crystal, space group, case, method, remark, result
Fe3CoPd3, Imm2, on the lattice of Fe3CoNi3, DFT (LDA), -, DOS within ~0.2 eV of E_F 1.470 states/eV per atom; spin polarization near the Fermi level 15.00 %; maximum local spin moment 2.394 Bohr magnetons
ordered Ga0.5Al0.5Ni, Fm-3m, -, DFT-r2SCAN, -, DOS within ~0.2 eV of E_F 0.407 states/eV per atom; mean Fermi velocity ⟨v_F⟩ 7.420 10⁵ m/s; VRH shear modulus G 64.51 GPa; Young's modulus (Voigt–Reuss–Hill average) 172.7 GPa; second-order elastic constant C11 210.7 GPa; second-order elastic constant C12 161.7 GPa
delta2-molybdenum mononitride, -, +4.5% shear deformation between [1-100] and [11-20], DFT-PBE, -, DOS within ~0.2 eV of E_F 0.477 states/eV per atom; mean Fermi velocity ⟨v_F⟩ 6.927 10⁵ m/s
Sn8AuNi, C222, -, DFT (LDA), -, DOS within ~0.2 eV of E_F 0.381 states/eV per atom
ZrBaTe6, Amm2, "+3% biaxial strain parallel to (001), zero out-of-plane strain", PBE+D3(BJ), -, DOS within ~0.2 eV of E_F 0.484 states/eV per atom; strain-induced change in total energy 22.50 meV per atom; mean biaxial stress (tension positive) 3.490 GPa
Al2NiCo, Pmm2, +1% axial strain in the [001] direction, AM05, -, DOS within ~0.2 eV of E_F 0.654 states/eV per atom; mean Fermi velocity ⟨v_F⟩ 2.960 10⁵ m/s
MgTl3, P63/mmc, +3% axial strain in the [11-20] direction, DFT (LDA), -, DOS within ~0.2 eV of E_F 0.450 states/eV per atom; strain-induced change in total energy -0.308 meV per atom; uniaxial stress (tension positive) 0.048 GPa
FeCo9, P-6m2, -, DFT-PBE, -, DOS within ~0.2 eV of E_F 0.950 states/eV per atom; spin polarization near the Fermi level -62.99 %; maximum local spin moment 2.388 Bohr magnetons
Ni3Pd4Co3, Cm, "-2.4% [100] uniaxial strain, lateral dimensions fixed", DFT-PBEsol, -, DOS within ~0.2 eV of E_F 1.154 states/eV per atom; spin polarization near the Fermi level -74.76 %; maximum local spin moment 1.910 Bohr magnetons; strain-induced change in total energy 6.459 meV per atom; uniaxial stress (tension positive) -7.308 GPa
Ni3PtGe2Si2, Pm, -1% (001) biaxial strain, DFT-PBEsol, -, DOS within ~0.2 eV of E_F 0.350 states/eV per atom
CoFe2, Fmmm, -1.5% (010) biaxial strain, DFT-PBEsol, -, DOS within ~0.2 eV of E_F 0.837 states/eV per atom; mean Fermi velocity ⟨v_F⟩ 3.454 10⁵ m/s; spin polarization near the Fermi level -25.14 %; maximum local spin moment 2.407 Bohr magnetons; strain-induced change in total energy 7.275 meV per atom; mean biaxial stress (tension positive) -6.933 GPa
HfFe2, Fd-3m, spins ferromagnetic, DFT-PBE, -, DOS within ~0.2 eV of E_F 0.806 states/eV per atom; spin polarization near the Fermi level -2.60 %; maximum local spin moment 1.715 Bohr magnetons
Sn2Mn3Ti3, P-6m2, +1% axial strain in the [0001] direction, DFT-PBE, doubtful, DOS within ~0.2 eV of E_F 1.225 states/eV per atom; spin polarization near the Fermi level -25.38 %; maximum local spin moment 2.781 Bohr magnetons; strain-induced change in total energy 0.811 meV per atom; uniaxial stress (tension positive) 1.286 GPa
rock-salt ScN, Fm-3m, -, TPSS, doubtful, DOS within ~0.2 eV of E_F 0.020 states/eV per atom
ZnCNi3, Pm-3m, -, DFT-r2SCAN, -, DOS within ~0.2 eV of E_F 0.780 states/eV per atom
GaSc3C, Pm-3m, -, RPBE, doubtful, DOS within ~0.2 eV of E_F 0.159 states/eV per atom